First-principles data

Q: What does LDA give for ZrNiCuZn in F-43m?
A: The volume is 14 Å³ per atom.

Q: What does HISS give for B2 PdAl in Pm-3m ((001) in-plane biaxial strain of +2.4%) (remark: doubtful: the k-mesh, or the interpolation on it, may be too coarse)?
A: The volume is 14 Å³ per atom.